r²SCAN run on vacancy-ordered double perovskite Cs₂TeCl₆, -1% biaxial strain in the (001) plane finished: calculated direct band gap = 3.029 eV
r²SCAN run on hexagonal SiO₂ (P6₂22), +2% biaxial strain in the (11-20) plane, other dimensions held (remark: doubtful) finished: orientationally averaged effective hole mass (harmonic average) = 2.767 mₑ, E(ε) − E(0) = 10.51 meV/atom
PET-MAD-S 1.6 (machine-learned potential) run on rhombohedral Li₂Co₃TaO₈ (lithium cobalt tantalum oxide) (R3̄m), -1% uniaxial strain along [0001] finished: volume = 9.6 Å^3/atom
SevenNet-l3i5 (machine-learned potential) run on FeNi2O3 (P-3m1), +1.6% biaxial strain in the (10-10) plane (remark: not the ground state) finished: volume = 10.0 Å^3/atom
GGA-PBEsol run on trigonal Mg₃Zn₅O₈ (magnesium zinc oxide) (P3m1), P3m1 order with 12% unlike pairs finished: lattice constant a = 3.254 Å, lattice constant c = 20.64 Å, mass per unit volume = 4.631 g/cc, nearest-neighbor distance averaged over all atoms = 1.971 Å
PET-MAD-S 1.6+D3(BJ) (machine-learned potential) run on orthorhombic K₂NaAlAs₂ (potassium sodium aluminum arsenide) (Ibam) (remark: without LO-TO splitting) finished: highest phonon wavenumber at q = 0 (without LO–TO splitting) = 348 1/cm
PW91 run on Hf5Nb3C8 (P4/mmm), P4/mmm order with 17% unlike pairs finished: electronic density of states near the Fermi level (within about 0.4 eV) = 0.246 states/eV per atom
GGA-PBE run on cubic Mn-Pt-Ni compound MnPtNi₆ (Fm3̄m), +1.5% uniaxial strain along [001] (remark: doubtful) finished: spin polarisation of the electronic states near the Fermi level = -47.72 %
BLYP run on BiAs₅Se₂Te₇, two-dimensional crystal finished: calculated direct band gap = 0.668 eV
LDA run on fluorite-type CoSi₂ (Fm3̄m), -0.5% biaxial strain in the (001) plane finished: calculated bandgap energy = 0.00 eV
LDA run on rhombohedral Ge₃SiO₈ (R3̄) finished: volume = 8.2 Å^3/atom
GGA-PBEsol run on B2 CdAu (Pm-3m) finished: electronic density of states near the Fermi level (within about 0.4 eV) = 0.249 states/eV per atom, largest normal-mode wavenumber at the simulation cell's Brillouin-zone center = 123.0 1/cm
GGA-PBEsol run on orthorhombic CrO₂ (chromium oxide) (Pnma), spins alternating (010) planes finished: mass per unit volume = 4.592 g/cc, nearest-neighbor distance averaged over all atoms = 1.845 Å [measured: CrO2 (rutile, P42/mnm): density = 4.89 g/cm³ (X-ray density)]
GGA-PBEsol run on tetragonal FeNi₂Ge (iron nickel germanide) (P4/mmm), +2% biaxial strain in the (001) plane, other dimensions held (remark: not the ground state) finished: electronic density of states near the Fermi level (within about 0.2 eV) = 0.792 states/eV per atom, average vF = 2.127 10⁵ m/s, spin polarisation of the electronic states near the Fermi level = -56.09 %, largest atomic spin magnetic moment = 2.174 μ_B, E(ε) − E(0) = 12.06 meV/atom, direction-averaged in-plane stress σip (positive for tension) = 8.177 GPa
r²SCAN run on tetragonal KLaZr₂O₆ (potassium lanthanum zirconium oxide) (P4/mmm) (remark: doubtful: it includes the strain energy of another functional's geometry) finished: formation energy from the elements = -3.54 eV per atom
GGA-PBEsol run on α-NiS, started as P63/mmc finished: electronic density of states near the Fermi level (within about 0.2 eV) = 0.661 states/eV per atom, average vF = 3.348 10⁵ m/s